DFT results

compound & space group & experiment & functional & formation energy from the elements [eV atom⁻¹] \\
\hline
Li(NH3)2Cl & C2/c & - & r²SCAN+rVV10 & -0.71 \\
Fr$_2$NpO$_2$Br$_4$ & P2$_1$/c & - & r²SCAN+U & -2.11 \\
BaNi$_2$Ge$_2$ & Pnma & - & r2SCAN meta-GGA & -0.53 \\
Pd$_3$Pt$_5$ & P4/mmm & - & r2SCAN meta-GGA & -0.02 \\
HfTiFe & Imma & - & r2SCAN meta-GGA & -0.13 \\
C$_{28}$H$_{12}$F$_4$N$_4$O$_2$S$_2$ & P$\bar{1}$ & - & r²SCAN+rVV10 & -0.07 \\
Mg$_4$Ni$_2$Ga$_3$ & C2/m & - & r2SCAN meta-GGA & -0.26 \\
PdCrTiO$_6$ & P4$_2$nm & - & r2SCAN meta-GGA & -1.95 \\
SrZn$_2$Ga$_5$ & Immm & - & r2SCAN meta-GGA & -0.22 \\
K$_3$PdPu$_2$O$_9$ & P$\bar{3}$m1 & - & r2SCAN meta-GGA & -2.14 \\
La2MgSi3 & Fmmm & - & r2SCAN meta-GGA & -0.62 \\
LaBeThN$_3$ & P2$_1$/m & - & r2SCAN meta-GGA & -1.52 \\
Sr$_2$AuZn & P2$_1$/m & - & r2SCAN meta-GGA & -0.52 \\
Rb$_2$AgNp$_3$S$_8$ & P1 & - & r²SCAN+rVV10 & -1.49 \\
YPd$_2$Sn & P6$_3$/mmc & - & r2SCAN meta-GGA & -0.91 \\
BaPd(PO$_4$)$_2$ & C2/m & - & r2SCAN meta-GGA & -2.17 \\
FeNi$_3$ & Imm2 & - & r2SCAN meta-GGA & -0.03 \\
Cs$_2$MnP$_2$O$_7$ & Pnma & - & r²SCAN+U & -2.53 \\
PaHSeI & R3m & - & r²SCAN+rVV10 & -1.17 \\
NaIn2UBr8 & P2/m, #10 & - & r²SCAN+rVV10 & -1.23 \\
Ag$_2$BiScS$_4$ & P2/m & - & r2SCAN meta-GGA & -0.83 \\
Fe$_2$Al$_{13}$ & P$\bar{1}$ & - & r2SCAN meta-GGA & -0.05 \\
Tl6TeI2Cl2 & C2/m & - & r²SCAN+rVV10 & -0.74 \\
PdPt2P & Cmcm & - & r2SCAN meta-GGA & -0.40 \\
Sc$_6$IrPd$_5$ & Cmmm & - & r2SCAN meta-GGA & -0.95 \\
Cu$_2$SbF$_8$ & C2/m & - & r2SCAN meta-GGA & -2.04 \\
Gd4OsBr4 & C2/c & - & r²SCAN+rVV10 & -1.42 \\
Cs$_2$KNaS$_2$ & Ibam & - & r²SCAN+rVV10 & -1.29 \\
Y$_3$MnFe$_8$ & R3m & - & r2SCAN meta-GGA & 0.07 \\
lead iodate & P2$_1$/c & Pb(IO3)2 (phase not stated): formation enthalpy = -0.582 eV/atom (298.15 K) & r2SCAN meta-GGA & -0.60 \\
Sr$_3$BiMnO$_6$ & P2$_1$/c & - & r²SCAN+U & -2.55 \\
Pd$_8$Pt$_2$Cu & C2/m & - & r2SCAN meta-GGA & -0.03 \\